Simulation summary

DFT (r2SCAN) gives YVS3 (Pnma) an elastic shear modulus of 42.6 GPa, a modulus of elasticity of 110 GPa, a ν of 0.30, a volumetric mass density of 4.07 g/cm³, an incompressibility K of 88.5 GPa and an A^U of 0.37.
DFT (r2SCAN) gives Pt2Si2Sr3 (Immm) a volume of 25.8 Å^3/atom.
r2SCAN+U predicts that Mn2MoO9Sr3 (P-3m1) has an average Bader volume of Sr of 15.8 Å3, an average Bader volume of Mn of 7.5 Å3, an average Bader volume of Mo of 8.1 Å3 and an average Bader volume of O of 12.5 Å3.
DFT (r2SCAN) predicts that Pt9In2Ga (P4/mmm) has a C_abs/V of a small sphere in water (400–700 nm) of 11 μm²/μm³ and a C_abs/V of a small sphere in water (700–1350 nm) of 3.8 μm²/μm³.